Calculations on Tm2Ta2C3 (space group C2/m) with DFT (r2SCAN) yield a shear elastic modulus of 126 GPa and a Young's modulus E of 303 GPa.